LAK on r²SCAN geometries predicts that a Zn atom (bonded to 5 O; 2.87 Å from the defect) at an O vacancy holding two H (charge 0; as two H on metals; the missing O was bonded to 2 Ga and 1 Zn; nearest metals Zn at 1.8 Å, Ga at 2.0 Å, Ga at 2.2 Å, In at 3.6 Å and Zn at 3.7 Å) in amorphous InGaZnO4 quenched at 270 K/ps (remark: such values missed their lab check; a learned potential made the glass; includes a lasting rearrangement of the glass) has a zinc-67 quadrupolar coupling C_Q of 15.8 MHz.